First-principles data

| crystal | symmetry | method | effective mass of electrons [m0] |
|---|---|---|---|
| Ba2HFBr2 | P-4m2 | DFT (LDA) | 0.51 |